First-principles data

[harmonic transition-state theory on RPBE//rev-vdW-DF2] the reaction Mo((CH3)3CN)2(N(CH3)2)(NH)* + H* → Mo((CH3)3CN)2(NH)* + HN(CH3)2* on Mo/N-terminated β-Mo2N(001) (remark: the program warned about an electronic state; the saddle is only one stage's, and another may be higher; DFT didn't follow the whole path): log10 of the site-normalized forward rate constant in s⁻¹ at unit coverages, 200 °C = -4.8, log10 of the site-normalized forward rate constant in s⁻¹ at unit coverages, 300 °C = -1.7, log10 of the site-normalized forward rate constant in s⁻¹ at unit coverages, 400 °C = 0.5, log10(k_rev/s⁻¹) at 300 °C, per site at unit coverages = -2.7
[harmonic transition-state theory on r2SCAN+rVV10//rev-vdW-DF2] the reaction SiH2F2* → SiH2F* + F* on Si-terminated MnP-type RhSi(011) (axes b < a < c) (remark: the same calculation in rev-vdW-DF2 missed its lab check on barriers; further bonds break past the saddle): log10 kf(200 °C) in s⁻¹ = 8.9, log10 kf(300 °C) in s⁻¹ = 9.5, log10 kf(400 °C) in s⁻¹ = 10.0, log10(k_rev/s⁻¹) at 300 °C, per site at unit coverages = 1.2, log10 of the probability of reaction per surface impingement from the gas at 300 °C = -1.0
[harmonic transition-state theory on rev-vdW-DF2] Cl abstraction from adsorbed SiClOC(CH₃)(CHC(CH₃)(O)), giving SiOC(CH₃)(CHC(CH₃)(O))* + Cl*, on Ni/Si-terminated NiSi(111) (remark: this method missed its lab check on barriers): log10 kf(200 °C) in s⁻¹ = 5.3, log10 kf(300 °C) in s⁻¹ = 6.6, log10 kf(400 °C) in s⁻¹ = 7.5
[harmonic transition-state theory on optB88-vdW//rev-vdW-DF2] scission of chemisorbed RuH₂ into adsorbed RuH and adsorbed H on CsCl-type RuSi(110) with Ru/Si termination (remark: the same calculation in rev-vdW-DF2 missed its lab check on barriers): log10 kf(200 °C) in s⁻¹ = 8.0, log10 kf(300 °C) in s⁻¹ = 8.9, log10 kf(400 °C) in s⁻¹ = 9.5, log10(k_rev/s⁻¹) at 300 °C, per site at unit coverages = 11.9
[harmonic transition-state theory on optB88-vdW//rev-vdW-DF2] CH₂CHCH* → CHCHCH* + H* on the Al-terminated RuAl(100) surface (remark: the same calculation in rev-vdW-DF2 missed its lab check on barriers): log10 kf(200 °C) in s⁻¹ = 0.5, log10 kf(300 °C) in s⁻¹ = 2.7, log10 kf(400 °C) in s⁻¹ = 4.3, log10(k_rev/s⁻¹) at 300 °C, per site at unit coverages = 1.8
[harmonic transition-state theory on rev-vdW-DF2] the reaction N(CH3)3* → CH3N(CH2)CH3* + H* on Rh(111) (remark: this method missed its lab check on barriers): log10 kf(200 °C) in s⁻¹ = 6.8, log10 kf(300 °C) in s⁻¹ = 7.9, log10 kf(400 °C) in s⁻¹ = 8.6, log10(k_rev/s⁻¹) at 300 °C, per site at unit coverages = 5.6, log10 of the probability of reaction per surface impingement from the gas at 300 °C = 0.0
[harmonic transition-state theory on rev-vdW-DF2] side-chain bond scission in cyclo[C(C(C)(CH₃))CHCHC(CH₂)CHCH]* to form cyclo[C(C(C)(CH₂))CHCHC(CH₂)CHCH]* and H* on Ru(0001) (remark: this method missed its lab check on barriers): log10 kf(200 °C) in s⁻¹ = 5.9, log10 kf(300 °C) in s⁻¹ = 7.1, log10 kf(400 °C) in s⁻¹ = 7.9, log10(k_rev/s⁻¹) at 300 °C, per site at unit coverages = 7.0
[harmonic transition-state theory on optB88-vdW//rev-vdW-DF2] surface reaction MoO₂I₂_ads → MoO₂I_ads + I_ads on Mo(110) with 8.9 × 10¹⁴ cm⁻² of preadsorbed C, slab area 1.12 × 10⁻¹⁴ cm² per cell (remark: the same calculation in rev-vdW-DF2 missed its lab check on clean surfaces' barriers; the surface itself rearranges; the layer rearranges into a higher form than its reference, and a lower one may exist; it may split as it lands; the layer has a lower arrangement that the search missed; may include a further rebuilding of the surface): log10 kf(200 °C) in s⁻¹ = 10.9, log10 kf(300 °C) in s⁻¹ = 11.2, log10 kf(400 °C) in s⁻¹ = 11.3